Simulation summary

1. Al2O3 (aluminum oxide), O recoil, corundum phase, site bonded to 4 aluminum atoms, 190-atom box at 0 K, knock-on in the [-0.23 1 -0.77 0.51] direction, 55° from head-on with a bonded neighbor, initial line of flight missing the oxygen atom 2.6 Å ahead by 0.7 Å: r2SCAN molecular dynamics farthest excursion of the struck atom (after a recoil of 35.7 eV) 4.25 Å, farthest excursion of the struck atom (after a recoil of 39.1 eV) 5.05 Å, farthest excursion of the struck atom (after a recoil of 42.8 eV) 5.51 Å
2. Si (silicon) (No. 227), Si recoil, PKA bonded to 4 Si, 144-atom supercell, T = 0 K, recoil about 3° off [111] and 3° from the direction to a bonded neighbor, impact parameter 0.1 Å with the Si atom 2.4 Å ahead: r2SCAN molecular dynamics farthest excursion of the struck atom (after a recoil of 6.91 eV) 0.74 Å, farthest excursion of the struck atom (after a recoil of 8.29 eV) 0.80 Å, farthest excursion of the struck atom (after a recoil of 9.95 eV) 0.85 Å, farthest excursion of the struck atom (after a recoil of 11.9 eV) 1.34 Å, farthest excursion of the struck atom (after a recoil of 13.1 eV) 0.93 Å, farthest excursion of the struck atom (after a recoil of 14.3 eV) 0.96 Å
3. Si3N4 (silicon nitride), Si recoil, β-Si3N4 structure, PKA coordinated by 4 N, 182-atom supercell, 0 K, recoil direction [-0.9 -0.1 1 -0.09], 56° from the direction to a bonded neighbor, impact parameter 1.3 Å with the N atom 3.0 Å ahead: r2SCAN molecular dynamics farthest excursion of the struck atom (after a recoil of 35.7 eV) 3.15 Å, farthest excursion of the struck atom (after a recoil of 42.8 eV) 3.72 Å, farthest excursion of the struck atom (after a recoil of 51.4 eV) 4.56 Å, farthest excursion of the struck atom (after a recoil of 61.6 eV) 4.90 Å, farthest excursion of the struck atom (after a recoil of 74 eV) 5.51 Å, farthest excursion of the struck atom (after a recoil of 81 eV) 10.42 Å
4. HfO2 (hafnia), O recoil, monoclinic baddeleyite structure, axes a < b < c, β = 99°, bonded to 4 Hf, 192-atom cell at 0 K, kicked along [0.17 -1 0.28], 30° from pointing at a bonded neighbour, on a line that passes 1.1 Å from the Hf atom 1.9 Å ahead: r2SCAN molecular dynamics farthest excursion of the struck atom (after a recoil of 11.9 eV) 0.98 Å, farthest excursion of the struck atom (after a recoil of 17.2 eV) 1.22 Å, farthest excursion of the struck atom (after a recoil of 24.8 eV) 1.93 Å, farthest excursion of the struck atom (after a recoil of 29.7 eV) 2.35 Å, farthest excursion of the struck atom (after a recoil of 32.6 eV) 2.61 Å, farthest excursion of the struck atom (after a recoil of 35.7 eV) 2.82 Å
5. AlN (aluminum nitride) (No. 186), N recoil, B4 (wurtzite) structure, knock-on atom with 4 bonds to Al, 192-atom box at 0 K, knock-on direction [-0.37 1 -0.63 0.32], 20° from aiming at a first neighbour, Al atom at forward distance 1.8 Å and lateral offset 0.7 Å: r2SCAN molecular dynamics farthest excursion of the struck atom (after a recoil of 11.9 eV) 0.81 Å, farthest excursion of the struck atom (after a recoil of 17.2 eV) 1.07 Å, farthest excursion of the struck atom (after a recoil of 20.6 eV) 1.30 Å, farthest excursion of the struck atom (after a recoil of 24.8 eV) 2.12 Å, farthest excursion of the struck atom (after a recoil of 29.7 eV) 2.65 Å, farthest excursion of the struck atom (after a recoil of 35.7 eV) 2.64 Å
6. C (carbon) (No. 227), C recoil, [-1 -0.48 0.9] recoil in a 184-atom cell at 0 K, 4-fold C coordination, launched 16° from the vector to a bonded neighbour, initial line of flight passing 0.4 Å from the C atom 1.5 Å ahead: r2SCAN molecular dynamics farthest excursion of the struck atom (after a recoil of 11.9 eV) 0.60 Å, farthest excursion of the struck atom (after a recoil of 20.6 eV) 0.76 Å, farthest excursion of the struck atom (after a recoil of 24.8 eV) 0.85 Å, farthest excursion of the struck atom (after a recoil of 29.7 eV) 0.98 Å, farthest excursion of the struck atom (after a recoil of 35.7 eV) 1.19 Å, farthest excursion of the struck atom (after a recoil of 42.8 eV) 1.46 Å